Simulation summary

When the Mössbauer hyperfine parameters of 151Eu in Ba2EuV2O8 (#166) is calculated with DFT (r2SCAN), the chemical isomer shift of europium with respect to EuF3 is -14.0 mm/s, the eQV_zz(Eu) is -29.10 mm/s, the Vzz(Eu) is -23.2 ×10²¹ V/m² and the EFG asymmetry (Eu) is 0.00. We ran DFT (r2SCAN) on the Mössbauer hyperfine parameters of 151Eu in EuRh(PO4)2 (#12) and found that its chemical isomer shift of europium with respect to EuF3 is -4.2 mm/s. We ran DFT (r2SCAN) on the Mössbauer hyperfine parameters of 151Eu in EuInN (#129) and found that its chemical isomer shift of europium with respect to EuF3 is -6.7 mm/s. We ran r2SCAN+rVV10 on the Mössbauer hyperfine parameters of 151Eu in Ce3EuO4Br4 (#99) and found that its chemical isomer shift of europium with respect to EuF3 is -6.5 mm/s. We ran r2SCAN+rVV10 on the Mössbauer hyperfine parameters of 151Eu in KEuHgBi (#216) and found that its chemical isomer shift of europium with respect to EuF3 is -10.3 mm/s and its eQV_zz(Eu) is 0.00 mm/s. When the Mössbauer hyperfine parameters of 151Eu in LiCeEuSe3 (#63) is calculated with r2SCAN+rVV10, the chemical isomer shift of europium with respect to EuF3 is -12.6 mm/s, the eQV_zz(Eu) is -10.05 mm/s, the Vzz(Eu) is -8.00 ×10²¹ V/m² and the EFG asymmetry (Eu) is 0.52. We ran DFT (r2SCAN) on the Mössbauer hyperfine parameters of 151Eu in Na2EuP4O12 (#125) and found that its chemical isomer shift of europium with respect to EuF3 is -14.8 mm/s, its eQV_zz(Eu) is 5.29 mm/s, its Vzz(Eu) is 4.21 ×10²¹ V/m² and its EFG asymmetry (Eu) is 0.00. We ran DFT (r2SCAN) on the Mössbauer hyperfine parameters of 151Eu in Na8EuSn6 (#11) and found that its chemical isomer shift of europium with respect to EuF3 is -10.9 mm/s, its eQV_zz(Eu) is -5.07 mm/s, its Vzz(Eu) is -4.03 ×10²¹ V/m² and its EFG asymmetry (Eu) is 0.41. We ran DFT (r2SCAN) on the 151Eu Mössbauer spectrum of EuIrSi3 (I4mm) and found that its chemical isomer shift of europium with respect to EuF3 is -7.7 mm/s, its eQV_zz(Eu) is 5.49 mm/s, its Vzz(Eu) is 4.37 ×10²¹ V/m² and its EFG asymmetry (Eu) is 0.00. When the Mössbauer hyperfine parameters of 151Eu in CaEuPd4Tl2 (#187) is calculated with DFT (r2SCAN), the chemical isomer shift of europium with respect to EuF3 is -6.1 mm/s, the eQV_zz(Eu) is -8.85 mm/s, the Vzz(Eu) is -7.04 ×10²¹ V/m² and the EFG asymmetry (Eu) is 0.00. When the Mössbauer hyperfine parameters of 151Eu in KEuSiS4 (#4) is calculated with DFT (r2SCAN), the chemical isomer shift of europium with respect to EuF3 is -3.4 mm/s. We ran DFT (r2SCAN) on the 151Eu Mössbauer spectrum of EuOsRhSi2 (I-4m2) and found that its chemical isomer shift of europium with respect to EuF3 is -6.4 mm/s, its eQV_zz(Eu) is -19.08 mm/s, its Vzz(Eu) is -15.2 ×10²¹ V/m² and its EFG asymmetry (Eu) is 0.00. We ran r2SCAN+rVV10 on the Mössbauer hyperfine parameters of 151Eu in CaEu2AsBr3 (#123) and found that its chemical isomer shift of europium with respect to EuF3 is -11.9 mm/s, its eQV_zz(Eu) is -22.00 mm/s, its Vzz(Eu) is -17.5 ×10²¹ V/m² and its EFG asymmetry (Eu) is 0.08.